Calculated properties

| Compound | Symmetry | Case | Theory | Mean distance to the nearest neighbour [Å] | Mean distance from the In site to its 6 nearest neighbours [Å] |
|---|---|---|---|---|---|
| TiInN$_2$ | P4/mmm | lattice parameters set to HfTiN$_2$ values | DFT (LDA) | 2.167 | 2.172 |